First-principles data

According to PBEsol ΔSCF on r2SCAN+rVV10 geometries, a C atom (bonded to 3 H and N; C-N 1.46 Å) of intact adsorbed Hf(NMe2)4 on clean monoclinic HfO₂(1̄11) surface (surface concentration Γ = 0.76 nm⁻²) (remark: not checked against measurements) has a carbon 1s core-electron binding-energy shift relative to C bonded to 3 H and N in gaseous Hf(NMe2)4, averaged over 8 such atoms of -0.13 eV.

According to PBEsol ΔSCF on r2SCAN+rVV10 geometries, a C atom (in a molecule with no bond to the surface; bonded to 2 H and 2 C; one of 2 alike) of intact adsorbed BuNH2 on silanol-terminated SiO₂ (α-cristobalite, (101) face) with 4.9 single ≡Si–OH sites per nm² (surface concentration Γ = 0.61 nm⁻²) (remark: not checked against measurements) has a core-level C 1s binding-energy shift (relative to C bonded to 2 H and 2 C in gaseous BuNH2, a mean over 2 such atoms) of -0.31 eV.